DFT results

ωB97X-D3(BJ) gives gaseous BMe2I⁺ (doublet, cation of: iododimethylborane) a Hirshfeld charge q(B) of 0.24 e, a Hirshfeld charge on each CH3 ligand of 0.09 e, a Hirshfeld charge q(I) of 0.59 e, a Hirshfeld spin population ρ_spin(B) of 0.02, a Hirshfeld spin population ρ_spin of each coordinated methyl group of 0.02 and a Hirshfeld spin population ρ_spin(I) of 0.94.